formula  symmetry  case  functional  remark  result
tetragonal Hf₂SnSiO₈  I4̄m2, tetragonal  (001) biaxial strain, ε = +1.5%  DFT-PBE  -  calculated band gap 3.28 eV
Cu4O3  I41/amd  +3.6% biaxial strain in the (001) plane  MACE-MPA-0 (machine-learned potential)  -  strain energy 10.65 meV per atom; average in-plane normal stress (+ tensile, − compressive) 3.724 GPa
trigonal Mo₂Re₂S₇Se  P3m1, trigonal  (0001) biaxial strain, ε = +4.5%  PBE+D3(BJ)  -  out-of-plane strain normal to (0001) -2.436 %
trigonal Cu₂InScO₄  P3̄m1, trigonal  in the unit cell of Cu₂InAlO₄  r2SCAN+D3(BJ)  -  lowest ω_opt(Γ) (< 0 if imaginary) 21.78 cm-1
VSnSe₄  -  sheet  DFT-PBE  doubtful: it includes the strain energy of another functional's geometry  formation energy -0.42 eV per atom
wurtzite BP  P6₃mc, hexagonal  (0001) plane strained biaxially by +1%, remaining dimensions unchanged  DFT-r2SCAN  -  hole eff. mass (directional harmonic avg.) 0.341 m0; strain energy 3.310 meV per atom; average in-plane normal stress (+ tensile, − compressive) 4.660 GPa
trigonal Zn₅HgSe₆  P3m1, trigonal  -  DFT-HSE06  -  calculated band gap 1.48 eV
monoclinic PdNiSi₂  P2₁/m, monoclinic  (001) biaxial strain, ε = -0.75%  DFT-PBEsol  -  maximum distance from Pd to its first-shell neighbors 2.839 Å; out-of-plane strain normal to (001) 0.815 %
Zn4S3Te  Cm  -  Stillinger-Weber (force field)  without LO-TO splitting  ω_max(Γ) 442 cm-1
tetragonal Ba₂TaSnO₆  P4/mmm, tetragonal  -  WC  doubtful  N(E) within ~0.2 eV of E_F 0.098 states/eV per atom
CoCuAl2  P4/mmm  -  DFT-PBE  -  cell volume per atom 12.6 Å³/atom
tetragonal KBiTi₂O₆  P4/mmm, tetragonal  -  mBJ  doubtful  hole eff. mass (directional harmonic avg.) 1.721 m0